First-principles data

Crystal  Space group  Theory  Result
RuNi₃La₂Ge₄  P4̄m2, tetragonal  DFT (r2SCAN)  electrons per atom (filled shells, Ru 4d) 7.4; band centre from the Fermi level (filled shells, Ru 4d) -2.41 eV; electrons per atom (filled shells, Ge 4s) 1.4; band centre from the Fermi level (filled shells, Ge 4s) -8.96 eV; electrons per atom (filled shells, Ge 4p) 2.9; band centre from the Fermi level (filled shells, Ge 4p) -3.32 eV
BiTeBr  P3m1, trigonal  r2SCAN+rVV10  electrons per atom (filled shells, Bi 6s) 2.0; band centre from the valence band top (filled shells, Bi 6s) -10.30 eV; electrons per atom (filled shells, Bi 6p) 2.4; electrons per atom (filled shells, Te 5s) 1.9; band centre from the valence band top (filled shells, Te 5s) -10.28 eV; electrons per atom (filled shells, Te 5p) 4.2
Ni₃Co₅  Cmmm, orthorhombic  DFT (r2SCAN)  electrons per atom (filled shells, Co 3d) 7.7; band centre from the Fermi level (filled shells, Co 3d) -2.96 eV; electrons per atom (filled shells, Ni 3d) 8.8; band centre from the Fermi level (filled shells, Ni 3d) -2.36 eV
RaGeO₃  P2₁2₁2₁, orthorhombic  DFT (r2SCAN)  electrons per atom (filled shells, Ge 4s) 0.6; band centre from the valence band top (filled shells, Ge 4s) -6.39 eV; electrons per atom (filled shells, Ge 4p) 1.0; band centre from the valence band top (filled shells, Ge 4p) -3.33 eV; electrons per atom (filled shells, O 2p) 5.1; band centre from the valence band top (filled shells, O 2p) -1.54 eV
Sn₃AuPd₁₂  P4/mmm, tetragonal  DFT (r2SCAN)  electrons per atom (filled shells, Pd 4d) 9.4; band centre from the Fermi level (filled shells, Pd 4d) -2.59 eV; electrons per atom (filled shells, Au 5d) 9.7; band centre from the Fermi level (filled shells, Au 5d) -4.06 eV; electrons per atom (filled shells, Sn 5s) 1.4; band centre from the Fermi level (filled shells, Sn 5s) -7.77 eV
GaNi₃La₂  Fmmm, orthorhombic  DFT (r2SCAN)  electrons per atom (filled shells, La 5d) 2.3; band centre from the Fermi level (filled shells, La 5d) -2.20 eV; electrons per atom (filled shells, La 4f) 0.2; band centre from the Fermi level (filled shells, La 4f) -1.55 eV; electrons per atom (filled shells, Ni 3d) 8.9; band centre from the Fermi level (filled shells, Ni 3d) -1.73 eV
Al₄CdPd₅  P4/mmm, tetragonal  DFT (r2SCAN)  electrons per atom (filled shells, Pd 4d) 9.4; band centre from the Fermi level (filled shells, Pd 4d) -3.90 eV; electrons per atom (filled shells, Cd 4d) 10; band centre from the Fermi level (filled shells, Cd 4d) -9.26 eV; electrons per atom (filled shells, Al 3p) 2.2; band centre from the Fermi level (filled shells, Al 3p) -4.26 eV
GaMn₆LaGe₅  Amm2, orthorhombic  DFT (r2SCAN)  electrons per atom (filled shells, Ge 4p) 3.0; band centre from the Fermi level (filled shells, Ge 4p) -3.23 eV
Cu₃TeS  P2₁/m, monoclinic  r2SCAN+rVV10  electrons per atom (filled shells, S 3p) 4.9; band centre from the Fermi level (filled shells, S 3p) -4.01 eV
SnZrHf₂  P4/mmm, tetragonal  DFT (r2SCAN)  electrons per atom (filled shells, Sn 5p) 3.1; band centre from the Fermi level (filled shells, Sn 5p) -3.26 eV
Rh₃Mn₅  Cmmm, orthorhombic  DFT (r2SCAN)  electrons per atom (filled shells, Mn 3d) 5.5; band centre from the Fermi level (filled shells, Mn 3d) -3.23 eV; electrons per atom (filled shells, Rh 4d) 8.5; band centre from the Fermi level (filled shells, Rh 4d) -2.60 eV
C₁₈H₁₀Cl₂N₂O₂  P1̄, triclinic  r2SCAN+rVV10  electrons per atom (filled shells, C 2p) 2.6; band centre from the valence band top (filled shells, C 2p) -5.63 eV; electrons per atom (filled shells, H 1s) 0.6; band centre from the valence band top (filled shells, H 1s) -6.73 eV; electrons per atom (filled shells, O 2p) 4.6; band centre from the valence band top (filled shells, O 2p) -4.25 eV
PtMgLa₃  C2/m, monoclinic  DFT (r2SCAN)  electrons per atom (filled shells, La 5d) 2.4; band centre from the Fermi level (filled shells, La 5d) -1.54 eV; electrons per atom (filled shells, La 4f) 0.1; band centre from the Fermi level (filled shells, La 4f) -1.69 eV; electrons per atom (filled shells, Pt 5d) 8.8; band centre from the Fermi level (filled shells, Pt 5d) -3.65 eV
C₁₂H₃₆Cl₃CrO₆S₆  R3̄, rhombohedral  r2SCAN+rVV10  electrons per atom (filled shells, Cr 3d) 4.1; band centre from the valence band top (filled shells, Cr 3d) -1.91 eV; electrons per atom (filled shells, H 1s) 0.6; band centre from the valence band top (filled shells, H 1s) -5.43 eV; electrons per atom (filled shells, C 2p) 3.4; band centre from the valence band top (filled shells, C 2p) -5.32 eV
C13H16N2O6  P-1  r2SCAN+rVV10  electrons per atom (filled shells, C 2p) 2.7; band centre from the valence band top (filled shells, C 2p) -4.82 eV; electrons per atom (filled shells, H 1s) 0.7; band centre from the valence band top (filled shells, H 1s) -4.78 eV; electrons per atom (filled shells, O 2p) 4.4; band centre from the valence band top (filled shells, O 2p) -3.78 eV
ScGaAl  P63/mmc  DFT (r2SCAN)  electrons per atom (filled shells, Sc 3d) 2.0; band centre from the Fermi level (filled shells, Sc 3d) -1.87 eV; electrons per atom (filled shells, Ga 4s) 1.0; band centre from the Fermi level (filled shells, Ga 4s) -7.43 eV; electrons per atom (filled shells, Ga 4p) 2.5; band centre from the Fermi level (filled shells, Ga 4p) -3.35 eV
Li6NBr3  P21/c  DFT (r2SCAN)  electrons per atom (filled shells, N 2p) 5.1; band centre from the valence band top (filled shells, N 2p) -0.19 eV; electrons per atom (filled shells, Br 4p) 5.7; band centre from the valence band top (filled shells, Br 4p) -3.65 eV
Pt₃RhLa₄  Pmm2, orthorhombic  DFT (r2SCAN)  electrons per atom (filled shells, La 5d) 2.1; band centre from the Fermi level (filled shells, La 5d) -2.62 eV; electrons per atom (filled shells, La 4f) 0.2; band centre from the Fermi level (filled shells, La 4f) -2.36 eV; electrons per atom (filled shells, Rh 4d) 8.4; band centre from the Fermi level (filled shells, Rh 4d) -2.18 eV
Y₂Te₄SO₁₄  P1̄, triclinic  DFT (r2SCAN)  electrons per atom (filled shells, S 3p) 1.2; band centre from the valence band top (filled shells, S 3p) -6.19 eV; electrons per atom (filled shells, O 2p) 5.0; band centre from the valence band top (filled shells, O 2p) -2.56 eV
AuAgTe₂Se₂  P2/c, monoclinic  r2SCAN+rVV10  electrons per atom (filled shells, Te 5p) 4.1; band centre from the Fermi level (filled shells, Te 5p) -3.34 eV; electrons per atom (filled shells, Se 4p) 4.4; band centre from the Fermi level (filled shells, Se 4p) -3.57 eV
beta-quartz SiO₂  -  DFT (r2SCAN)  electrons per atom (filled shells, Si 3p) 0.9; band centre from the valence band top (filled shells, Si 3p) -4.65 eV; electrons per atom (filled shells, O 2p) 5.2; band centre from the valence band top (filled shells, O 2p) -2.77 eV
TiGeO4  Cmmm  DFT (r2SCAN)  electrons per atom (filled shells, Ti 3d) 1.9; band centre from the valence band top (filled shells, Ti 3d) -3.76 eV; electrons per atom (filled shells, Ge 4s) 0.6; band centre from the valence band top (filled shells, Ge 4s) -8.12 eV; electrons per atom (filled shells, Ge 4p) 0.9; band centre from the valence band top (filled shells, Ge 4p) -5.10 eV
CuLu₃O₆  P1̄, triclinic  DFT (r2SCAN)  electrons per atom (filled shells, O 2p) 4.9; band centre from the valence band top (filled shells, O 2p) -2.59 eV
Sn₂Nb₄Ta₅  P1̄, triclinic  DFT (r2SCAN)  electrons per atom (filled shells, Sn 5p) 2.8; band centre from the Fermi level (filled shells, Sn 5p) -3.66 eV
chalcopyrite TlCuS2  I-42d  DFT (r2SCAN)  electrons per atom (filled shells, Tl 6s) 1.3; band centre from the Fermi level (filled shells, Tl 6s) -6.90 eV; electrons per atom (filled shells, Tl 6p) 1.4; electrons per atom (filled shells, Cu 3d) 9.7; band centre from the Fermi level (filled shells, Cu 3d) -2.14 eV; electrons per atom (filled shells, S 3p) 4.7
CeKTeBr₂  Cmcm, orthorhombic  r2SCAN+rVV10  electrons per atom (filled shells, K 3p) 6.0; band centre from the valence band top (filled shells, K 3p) -13.55 eV; electrons per atom (filled shells, Ce 5d) 1.7; electrons per atom (filled shells, Ce 4f) 1.2; band centre from the valence band top (filled shells, Ce 4f) -0.19 eV; electrons per atom (filled shells, Te 5s) 1.7
ZrPTe  Immm, orthorhombic  DFT (r2SCAN)  electrons per atom (filled shells, Zr 4d) 3.0; band centre from the Fermi level (filled shells, Zr 4d) -2.68 eV; electrons per atom (filled shells, P 3p) 3.5; band centre from the Fermi level (filled shells, P 3p) -3.20 eV; electrons per atom (filled shells, Te 5s) 1.8; band centre from the Fermi level (filled shells, Te 5s) -11.10 eV
CdHgAgCl₅  C2/c, monoclinic  r2SCAN+rVV10  electrons per atom (filled shells, Ag 4d) 9.9; band centre from the valence band top (filled shells, Ag 4d) -1.68 eV; electrons per atom (filled shells, Hg 5d) 9.9; band centre from the valence band top (filled shells, Hg 5d) -5.92 eV; electrons per atom (filled shells, Cd 4d) 10; band centre from the valence band top (filled shells, Cd 4d) -7.36 eV
ZnAgPO₄  P2₁/c, monoclinic  DFT (r2SCAN)  electrons per atom (filled shells, Ag 4d) 9.9; band centre from the valence band top (filled shells, Ag 4d) -1.42 eV; electrons per atom (filled shells, Zn 3d) 9.9; band centre from the valence band top (filled shells, Zn 3d) -4.76 eV; electrons per atom (filled shells, P 3p) 1.1; band centre from the valence band top (filled shells, P 3p) -6.05 eV
Ta₄TiS₈  P6₃/mmc, hexagonal  DFT (r2SCAN)  electrons per atom (filled shells, Ti 3d) 2.7; band centre from the Fermi level (filled shells, Ti 3d) -2.82 eV; electrons per atom (filled shells, Ta 5d) 4.0; electrons per atom (filled shells, S 3p) 4.5; band centre from the Fermi level (filled shells, S 3p) -4.15 eV
CoFe₄Zr₅  P4/mmm, tetragonal  DFT (r2SCAN)  electrons per atom (filled shells, Zr 4d) 3.2; band centre from the Fermi level (filled shells, Zr 4d) -2.21 eV; electrons per atom (filled shells, Fe 3d) 6.9; band centre from the Fermi level (filled shells, Fe 3d) -1.64 eV; electrons per atom (filled shells, Co 3d) 7.8; band centre from the Fermi level (filled shells, Co 3d) -2.38 eV
ScHfGa2  P4/mmm  DFT (r2SCAN)  electrons per atom (filled shells, Ga 4p) 2.3; band centre from the Fermi level (filled shells, Ga 4p) -2.91 eV